At the r2SCAN meta-GGA level, a dilute Ga dopant in Mn5Si3-type Ti5Si3 (remark: it replaces Si; with a chemical potential of -2.13 eV for the replaced atom) shows an enthalpy of solution from the pure element of -1.31 eV. According to HSE06 hybrid DFT, C_{La} in hexagonal La2O3 (P-3m1, trigonal) (remark: C_La(-3) can rearrange into a lower defect; C_La can rearrange into a lower defect; the host may rearrange around C_La(-3)) has a total magnetisation (charge state -3) of 2 Bohr magnetons. According to r2SCAN meta-GGA, La5Ir4Sn10 (110) (P4/mbm, tetragonal) (terminated by 2 Sn over 2 La) has a vacuum work function of 3.86 eV. At the HSE06 hybrid DFT level, anti-Ruddlesden-Popper Ca4P2O (101) (terminated by CaO over Ca, from the bulk band edges) shows an ionization potential of 2.83 eV.